DFT results

SiGe₅N₈ (space group Cc) by LDA (remark: doubtful: it includes the strain energy of another functional's geometry) → formation energy per atom -0.63 eV/atom
VMoSiGe3 (space group Cm) by PET-OMat-S (machine-learned potential) → formation energy per atom -0.19 eV/atom
ZnZrIrNi (space group F4̄3m) by r2SCAN → formation energy per atom -0.55 eV/atom
Pb₂Sn₂Te₂SSe (space group Cm) by PET-OMAD-S (machine-learned potential) → formation energy per atom -0.39 eV/atom
In6P4AsSb (space group P3m1) by r2SCAN → formation energy per atom -0.32 eV/atom
TiSiC₂ (space group P6₃mc) by AM05 (remark: doubtful: it includes the strain energy of another functional's geometry) → formation energy per atom -0.07 eV/atom
Au2InGaTe4 (space group P1) by optB88-vdW (remark: doubtful: it includes the strain energy of another functional's geometry) → formation energy per atom -0.14 eV/atom
Mg2SiO4 (space group I-42d) by r2SCAN → formation energy per atom -3.07 eV/atom; vs measured: Mg2SiO4 (forsterite, Pnma): formation enthalpy -512.9 kcal/mol (298 K)
TiRhPdAg (space group Pmmm) by PET-MAD-S 1.6 (machine-learned potential) → formation energy per atom -0.40 eV/atom
GaAl₂AsN₂ (space group P3m1) by HSE06 (remark: doubtful: it includes the strain energy of another functional's geometry) → formation energy per atom -0.70 eV/atom
SnSi₄O₉ (space group C2) by r2SCAN → formation energy per atom -2.68 eV/atom
Ti₂TaNbGe₄As₄ (space group I4mm) by r2SCAN+SOC → formation energy per atom -0.54 eV/atom
Cu2SbTe (space group Amm2) by PBEsol → formation energy per atom 0.04 eV/atom
Zr₄AlC₂As (space group P6̄m2) by r2SCAN → formation energy per atom -0.96 eV/atom
HgPdAu6 (space group I4/mmm) by PET-MAD-S 1.6 (machine-learned potential) → formation energy per atom -0.05 eV/atom
SnPbSi (space group P-3m1) by PBEsol → formation energy per atom 0.37 eV/atom